a (11-20)-oriented Ti3MoAl2 surface (space group No. 164) (8.9 Å slab) was studied in DFT (r2SCAN), where its density of electronic states g(E) within roughly 0.2 eV on either side of the Fermi level equals 0.908 states/eV per atom.
Within DFT (PBEsol), V substituting for Mn in MnCoNi2 (space group P4/mmm) (1 in 8) is found to have an energy of substitution of -0.92 eV.